First-principles data

bare InAs(110), etch step (*As)2(*AsF)InF → the surface without it + InF(g) (InF leaving; once the site has reacted with 1 F2), 1.57 nm² cell by RPBE//r²SCAN+rVV10 (remark: not checked against measurements; it's only for a move to another site) => reaction energy to the adsorbed products, before desorption 0.27 eV